Calculated properties

PET-OMat-S (machine-learned potential) predicts that Al6N5P (space group P3m1) has a wavenumber of the lowest-lying optical phonon at the Brillouin zone centre (negative if imaginary) of 90.68 1/cm. GGA-PBE predicts that ordered Sc0.5In0.5N (space group R-3m, No. 166) (-1.5% uniaxial strain along [0001]) has a wavenumber of the lowest-lying optical phonon at the Brillouin zone centre (negative if imaginary) of 130.5 1/cm, an average high-frequency dielectric constant of 9.203, a directionally averaged long-wavelength refractive index of 3.034 and an extraordinary minus ordinary refractive index of -0.106. MACE-MPA-0 (machine-learned potential) predicts that GeSi11 (space group Pmm2, No. 25) (+2% uniaxial strain along [010]) has a wavenumber of the lowest-lying optical phonon at the Brillouin zone centre (negative if imaginary) of 90.15 1/cm. GGA-PBEsol predicts that CuAu-I ordered In0.5Ga0.5As (space group P-4m2, No. 115) (+3% uniaxial strain along [110]) has a wavenumber of the lowest-lying optical phonon at the Brillouin zone centre (negative if imaginary) of 57.79 1/cm.